Simulation summary

[r2SCAN+rVV10] ThCr2Si2-type BaRu₂As₂, spin polarization neglected: mass per unit volume = 7.69 g cm⁻³, cohesive energy per atom = 5.16 eV atom⁻¹, density of states at the Fermi level = 0.329 per eV per atom
[r2SCAN meta-GGA] Fe₇InN₂ in Fm3̄m: mass per unit volume = 7.78 g cm⁻³, E_hull (compound itself excluded from the hull) = 80 meV atom⁻¹, cohesive energy per atom = 4.46 eV atom⁻¹, density of states at the Fermi level = 0.68 per eV per atom
[r2SCAN+rVV10] trigonal trimagnesium diarsenide: mass per unit volume = 3.52 g cm⁻³, E_hull (compound itself excluded from the hull) = 20 meV atom⁻¹, cohesive energy per atom = 3.07 eV atom⁻¹ [lab value: Mg3As2 (Mn2O3 type, Ia-3): density 3.148 g/cm³]
[r2SCAN meta-GGA] hexagonal HoPdAl: mass per unit volume = 8.48 g cm⁻³, E_hull (compound itself excluded from the hull) = 14 meV atom⁻¹, density of states at the Fermi level = 0.62 per eV per atom
[r2SCAN meta-GGA] SiPN₃ in P2₁: mass per unit volume = 3.00 g cm⁻³, E_hull (compound itself excluded from the hull) = 10 meV atom⁻¹, cohesive energy per atom = 5.29 eV atom⁻¹
[r2SCAN+rVV10] Ga7AlSb8 in F-43m: mass per unit volume = 5.42 g cm⁻³, E_hull (compound itself excluded from the hull) = 1 meV atom⁻¹, cohesive energy per atom = 3.17 eV atom⁻¹
[r2SCAN+U] Ca₄Fe₃CrO₁₀ in P2₁/c: mass per unit volume = 4.05 g cm⁻³, E_hull (compound itself excluded from the hull) = 9 meV atom⁻¹
[r2SCAN+rVV10] CdIn₄Sb₄Se in Cm: mass per unit volume = 5.65 g cm⁻³, E_hull (compound itself excluded from the hull) = 24 meV atom⁻¹, cohesive energy per atom = 2.86 eV atom⁻¹
[r2SCAN+rVV10] RbPaO3 in Pm-3m: mass per unit volume = 7.26 g cm⁻³, E_hull (compound itself excluded from the hull) = -160 meV atom⁻¹, cohesive energy per atom = 6.64 eV atom⁻¹
[r2SCAN meta-GGA] Th₂Zr₂N₃ in C2/m: mass per unit volume = 9.54 g cm⁻³, E_hull (compound itself excluded from the hull) = 74 meV atom⁻¹, cohesive energy per atom = 6.91 eV atom⁻¹, density of states at the Fermi level = 0.42 per eV per atom
[DFT (PBEsol)] La₁₆FePd₃₁B₃₂C₁₆ in I4̄2m: mass per unit volume = 8.11 g cm⁻³, E_hull (compound itself excluded from the hull) = 22 meV atom⁻¹, density of states at the Fermi level = 0.40 per eV per atom
[r2SCAN meta-GGA] Zr2CoGe2 in C2/m: mass per unit volume = 7.60 g cm⁻³, E_hull (compound itself excluded from the hull) = 3 meV atom⁻¹, cohesive energy per atom = 5.52 eV atom⁻¹, density of states at the Fermi level = 0.36 per eV per atom
[B3LYP] Cd₁₅ZnSe₁₆ in Im3̄m: mass per unit volume = 6.51 g cm⁻³, E_hull (compound itself excluded from the hull) = 254 meV atom⁻¹
[r2SCAN+rVV10] BiCuTe2 in P3m1: mass per unit volume = 7.53 g cm⁻³, E_hull (compound itself excluded from the hull) = 42 meV atom⁻¹, cohesive energy per atom = 3.07 eV atom⁻¹
[r2SCAN meta-GGA] FePt2 in I4/mmm: mass per unit volume = 17.18 g cm⁻³, E_hull (compound itself excluded from the hull) = 5 meV atom⁻¹, cohesive energy per atom = 5.65 eV atom⁻¹, density of states at the Fermi level = 0.57 per eV per atom
[r2SCAN meta-GGA] Zn17VW18N36 in P-3m1: mass per unit volume = 11.67 g cm⁻³, E_hull (compound itself excluded from the hull) = 43 meV atom⁻¹, cohesive energy per atom = 5.23 eV atom⁻¹
[r2SCAN meta-GGA] Fe₁₀GaAl₅ in I422: mass per unit volume = 6.27 g cm⁻³, E_hull (compound itself excluded from the hull) = 133 meV atom⁻¹, cohesive energy per atom = 4.30 eV atom⁻¹, density of states at the Fermi level = 0.45 per eV per atom
[r2SCAN meta-GGA] NdRh₂Sn₄ in Pnma: mass per unit volume = 9.13 g cm⁻³, E_hull (compound itself excluded from the hull) = -11 meV atom⁻¹, density of states at the Fermi level = 0.30 per eV per atom
[r2SCAN meta-GGA] Zr5N2 in C2/c: mass per unit volume = 6.62 g cm⁻³, E_hull (compound itself excluded from the hull) = 17 meV atom⁻¹, cohesive energy per atom = 6.60 eV atom⁻¹, density of states at the Fermi level = 0.58 per eV per atom
[r2SCAN+rVV10] Hg₁₉As₁₀Br₁₈ in P1̄: mass per unit volume = 7.52 g cm⁻³, E_hull (compound itself excluded from the hull) = -4 meV atom⁻¹, cohesive energy per atom = 1.91 eV atom⁻¹
[r2SCAN+rVV10] LiTlCdSe₃ in Cm: mass per unit volume = 5.69 g cm⁻³, E_hull (compound itself excluded from the hull) = 5 meV atom⁻¹, cohesive energy per atom = 2.95 eV atom⁻¹
[r2SCAN meta-GGA] monoclinic Nb₆C₅: mass per unit volume = 7.70 g cm⁻³, E_hull (compound itself excluded from the hull) = 54 meV atom⁻¹, cohesive energy per atom = 7.60 eV atom⁻¹, density of states at the Fermi level = 0.35 per eV per atom
[r2SCAN meta-GGA] TlV₄O₁₀ in C2/m: mass per unit volume = 4.65 g cm⁻³, E_hull (compound itself excluded from the hull) = 2 meV atom⁻¹, cohesive energy per atom = 5.68 eV atom⁻¹, density of states at the Fermi level = 0.14 per eV per atom
[r2SCAN meta-GGA] Zr₅CSb₃ in P6₃/mcm, spin polarization neglected: mass per unit volume = 7.70 g cm⁻³, cohesive energy per atom = 5.72 eV atom⁻¹, density of states at the Fermi level = 0.694 per eV per atom